At the DFT (r2SCAN) level, Pd3Pt3In (P63/m) shows a PDOS(EF) of palladium 4d orbitals per eV per atom of Pd of 1.44, a PDOS(EF) of platinum 5d orbitals per eV per atom of Pt of 1.41, a PDOS(EF) of indium 5s orbitals per eV per atom of In of 0.091 and a PDOS(EF) of indium 5p orbitals per eV per atom of In of 0.22.
At the DFT (r2SCAN) level, tetragonal Ce₂Rh₂Tl (No. 127) shows a PDOS(EF) of cerium 5d orbitals per eV per atom of Ce of 0.61, a PDOS(EF) of cerium 4f orbitals per eV per atom of Ce of 1.85, a PDOS(EF) of rhodium 4d orbitals per eV per atom of Rh of 0.17, a PDOS(EF) of thallium 6s orbitals per eV per atom of Tl of 0.036 and a PDOS(EF) of thallium 6p orbitals per eV per atom of Tl of 0.50.
According to DFT (r2SCAN), orthorhombic Pd₈Bi₂P (No. 71) has a PDOS(EF) of palladium 4d orbitals per eV per atom of Pd of 0.26, a PDOS(EF) of bismuth 6s orbitals per eV per atom of Bi of 0.10, a PDOS(EF) of bismuth 6p orbitals per eV per atom of Bi of 0.45 and a PDOS(EF) of phosphorus 3p orbitals per eV per atom of P of 0.27.
At the DFT (r2SCAN) level, tetragonal Fe₅GaP (No. 123) shows a PDOS(EF) of iron 3d orbitals per eV per atom of Fe of 0.56, a PDOS(EF) of gallium 4s orbitals per eV per atom of Ga of 0.028, a PDOS(EF) of gallium 4p orbitals per eV per atom of Ga of 0.29 and a PDOS(EF) of phosphorus 3p orbitals per eV per atom of P of 0.10.
According to DFT (r2SCAN), Y5InAl2 (I4/mcm) has a PDOS(EF) of yttrium 4d orbitals per eV per atom of Y of 0.71, a PDOS(EF) of indium 5s orbitals per eV per atom of In of 0.007, a PDOS(EF) of indium 5p orbitals per eV per atom of In of 0.13 and a PDOS(EF) of aluminum 3p orbitals per eV per atom of Al of 0.29.
At the r²SCAN+rVV10 level, monoclinic La₄SnTe₂Se (No. 10) shows a PDOS(EF) of selenium 4p orbitals per eV per atom of Se of 0.039.
At the DFT (r2SCAN) level, monoclinic La₂Ni₂In₃ (No. 12) shows a PDOS(EF) of lanthanum 5d orbitals per eV per atom of La of 0.97, a PDOS(EF) of lanthanum 4f orbitals per eV per atom of La of 0.098, a PDOS(EF) of nickel 3d orbitals per eV per atom of Ni of 0.48, a PDOS(EF) of indium 5s orbitals per eV per atom of In of 0.043 and a PDOS(EF) of indium 5p orbitals per eV per atom of In of 0.41.
At the DFT (r2SCAN) level, monoclinic Hf₂IrGa₃ (No. 8) shows a PDOS(EF) of hafnium 5d orbitals per eV per atom of Hf of 0.73, a PDOS(EF) of iridium 5d orbitals per eV per atom of Ir of 0.50, a PDOS(EF) of gallium 4s orbitals per eV per atom of Ga of 0.027 and a PDOS(EF) of gallium 4p orbitals per eV per atom of Ga of 0.17.
At the r²SCAN+U+rVV10 level, monoclinic Ag₃MnBr₈ (No. 12) shows a PDOS(EF) of silver 4d orbitals per eV per atom of Ag of 0.47, a PDOS(EF) of manganese 3d orbitals per eV per atom of Mn of 0.071 and a PDOS(EF) of bromine 4p orbitals per eV per atom of Br of 0.49.
At the r²SCAN+rVV10 level, tetragonal Sr₂Eu₂Bi₂O (No. 139) shows a PDOS(EF) of strontium 4d orbitals per eV per atom of Sr of 0.024, a PDOS(EF) of europium 5d orbitals per eV per atom of Eu of 0.043, a PDOS(EF) of europium 4f orbitals per eV per atom of Eu of 0.14, a PDOS(EF) of bismuth 6s orbitals per eV per atom of Bi of 0.001, a PDOS(EF) of bismuth 6p orbitals per eV per atom of Bi of 0.007 and a PDOS(EF) of oxygen 2p orbitals per eV per atom of O of 0.013.
According to r²SCAN+rVV10, monoclinic La₄BiTeSe₂ (No. 10) has a PDOS(EF) of lanthanum 5d orbitals per eV per atom of La of 0.67, a PDOS(EF) of lanthanum 4f orbitals per eV per atom of La of 0.15, a PDOS(EF) of bismuth 6s orbitals per eV per atom of Bi of 0.002, a PDOS(EF) of bismuth 6p orbitals per eV per atom of Bi of 0.13, a PDOS(EF) of tellurium 5s orbitals per eV per atom of Te of 0.002 and a PDOS(EF) of tellurium 5p orbitals per eV per atom of Te of 0.061.
According to DFT (r2SCAN), tetragonal YAg₈Zn₄ (No. 139) has a PDOS(EF) of yttrium 4d orbitals per eV per atom of Y of 1.08, a PDOS(EF) of silver 4d orbitals per eV per atom of Ag of 0.044 and a PDOS(EF) of zinc 3d orbitals per eV per atom of Zn of 0.007.
At the DFT (r2SCAN) level, orthorhombic ScTi₃ (No. 25) shows a PDOS(EF) of scandium 3d orbitals per eV per atom of Sc of 0.34 and a PDOS(EF) of titanium 3d orbitals per eV per atom of Ti of 0.71.
According to DFT (r2SCAN), CaAuIn (P-6m2) has a PDOS(EF) of calcium 3d orbitals per eV per atom of Ca of 0.33, a PDOS(EF) of gold 5d orbitals per eV per atom of Au of 0.070, a PDOS(EF) of indium 5s orbitals per eV per atom of In of 0.049 and a PDOS(EF) of indium 5p orbitals per eV per atom of In of 0.67.
According to r²SCAN+rVV10, cubic CaIn₅S₈ (No. 216) has a PDOS(EF) of calcium 3d orbitals per eV per atom of Ca of 0.096, a PDOS(EF) of indium 5s orbitals per eV per atom of In of 0.24, a PDOS(EF) of indium 5p orbitals per eV per atom of In of 0.084 and a PDOS(EF) of sulfur 3p orbitals per eV per atom of S of 0.11.
At the r²SCAN+rVV10 level, SrRu4Bi12 (Im-3) shows a PDOS(EF) of strontium 4d orbitals per eV per atom of Sr of 0.17, a PDOS(EF) of ruthenium 4d orbitals per eV per atom of Ru of 1.15, a PDOS(EF) of bismuth 6s orbitals per eV per atom of Bi of 0.017 and a PDOS(EF) of bismuth 6p orbitals per eV per atom of Bi of 0.63.